Computed values

Compound	Case	Theory	Workfunction [eV]
tantalum(V) oxide (Ta2O5)	(010)-cut slab, t ≈ 13 Å, outermost O atoms replaced with Se	DFT (PBE)	4.2